First-principles data

| formula | case | theory | electron affinity [eV] |
|---|---|---|---|
| CrCl3 | Ti_Cr center in a sheet, site fraction 1/8 | revPBE | 5.10 |